First-principles data

non-crystalline In–Ga–Zn oxide with [In]:[Ga]:[Zn] = 1:3:2, O atom (bonded to 2 Ga and 2 Zn at 1.82 to 2.41 Å), quenched structure 2, no defects | r2SCAN (remark: such values missed their lab check; a learned potential made the glass) | ¹⁷O NMR quadrupolar coupling parameter C_Q: -3.92 MHz | asymmetry parameter of the nuclear quadrupole interaction: 0.59
intermediate 1 for Si-N scission in Si(NH2)2F-NHSiH3 (Si3N4 cluster model) by aqueous OH⁻, 3 further explicit waters, etchant at 1 mol/L, associative path; at this point: adduct | ωB97M-V/SMD//B3LYP-D4 | Wiberg bond index (WBI) for the Si-N bond to the departing group: 0.72 | central Si atomic charge (IAO): 1.78 e | partial charge on the leaving nitrogen from intrinsic atomic orbital analysis: -1.18 e | Wiberg bond index (WBI) for the new Si-O bond: 0.54
HfN in Fm-3m, randomly placed Al atoms on Hf sites, 12.0 per 100 lattice sites, or 24% of the Hf sites | LDA on PBEsol geometries | DOS at E_F: 0.23 states/(eV atom)
diamond-cubic germanium in Fd-3m, #227, germanium-vacancy-assisted migration of germanium-site tellurium, path: the lowest for long-range travel, charge -2 | PBEsol (remark: the same calculation in r2SCAN missed its lab check) | lowest eigenvalue of the saddle-point elastic dipole tensor relative to the orientation-averaged ground state (positive for lattice expansion): -3.4 eV | ΔP_2 (ΔP_1 ≤ ΔP_2 ≤ ΔP_3), principal values of the saddle-point elastic dipole minus the orientation-averaged ground-state dipole, positive = expansive: 0.5 eV | largest eigenvalue of ΔP_ij = P_ij(saddle) − ⟨P_ij(ground state)⟩ averaged over orientations (positive for lattice expansion): 2.2 eV
an adlayer of CH3 on Al-terminated θ-CuAl2(001), 1.46 nm² cell | r2SCAN+rVV10//rev-vdW-DF2 (remark: not checked against measurements; at best metastable in rev-vdW-DF2; may be far too high, as forms that rebuild the surface were set aside) | E_ads per adsorbate at 10.9 nm⁻² (average, negative = bound): -1.70 eV
(111) CdF2, reaction Cd* + F* + Al(CH3)3(g) → Cd(CH3)* + AlF(CH3)2(g) at a top Cd atom (originally bonded to 7 F), 1.50 nm² surface cell | HSE06-D3(BJ)//r2SCAN+rVV10 (remark: not checked against measurements; a state may be metastable) | energy change on ligand uptake: -0.13 eV
P_In defect near the interface between HfO2 and In-terminated InP(001), 3.6 Å into the InP from interface 1, the upper cation-terminated (001) face of InP against HfO2, at a site bonded to 4 P | r2SCAN (remark: one site in one model; one charge is only metastable; includes a wider rearrangement of the stack; its depth differs with its charge; the same calculation in HSE06 missed its lab check) | ε(+2/+1) − E_VBM, InP: 1.24 eV
aqueous cleavage of the Si-C bond of Si(OH)3-CH2NH2 (a cluster model of a low-k film, as made or after a plasma) by HF, associative attack at 1 molar etchant, with 3 more water molecules included explicitly | PBE0-D3(BJ)/SMD//B3LYP-D4 (remark: this method missed its lab check) | complexation free energy at 25 °C (reactant complex minus separated reactants): -41.0 kJ/mol | G(TS1) − G(separated reactants) for Si–F formation at 25 °C: -5.7 kJ/mol | ΔG(INT) vs. separated reactants (adduct, 25 °C): -24.1 kJ/mol | relative free energy of TS2 at 25 °C (Si-C cleavage and H transfer, separated reactants taken as zero): 77.6 kJ/mol | ΔG(separated reactants → product complex) at 25 °C: -129.0 kJ/mol
the reaction HCOOH* → COOH* + H* on Mo(110) precovered with 6.2 O per nm², 1.12 nm² cell | r2SCAN+rVV10//rev-vdW-DF2 (remark: not checked against measurements; the layer rearranges into a higher form than its reference, and a lower one may exist) | reaction energy for separately adsorbed reactants and products: -0.56 eV
0.25 ML O(hcp)/Ru(0001)-(2×2), Mg atom (bonded to 6 C, and to O of the surface) of intact adsorbed MgCp2, surface coverage 0.99 nm⁻² | PBEsol ΔSCF on r2SCAN+rVV10 geometries (remark: not checked against measurements; partly dissociated, with a bond stretched by over 18%) | core-level Mg 2p3/2 binding-energy shift (relative to Mg bonded to 10 C in gaseous MgCp2, after adding the adsorbate-free surface's work function): -0.75 eV
beta-silicon nitride, Vac_Si defect, total magnetic moment 1 μB for q = -3 and 0 μB for q = -4 | HSE06 (remark: an unsure charge correction; such barriers missed their lab check, and real ones can be far lower) | classical e⁻ capture barrier (CCD curve crossing, q_initial = -3): 0.60 eV | electron capture barrier from Marcus theory (initial charge state -3): 0.76 eV | Marcus-theory energy barrier to hole capture, initial charge -4: 1.94 eV
amorphous In-Zn oxide (In:Zn = 1:3), Zn atom (bonded to 4 O; 3.27 Å from the defect) at interstitial H (charge -1; as a hydroxyl; nearest metals In at 2.3 Å, Zn at 2.4 Å, Zn at 2.6 Å, In at 2.7 Å and Zn at 2.7 Å) | HSE06 on r2SCAN geometries (remark: such values missed their lab check; a learned potential made the glass; it may ionize in a larger cell; metals trap two of the electrons, and in HSE06 such forms are almost never as stable as charge +1) | C_Q(⁶⁷Zn): -15.1 MHz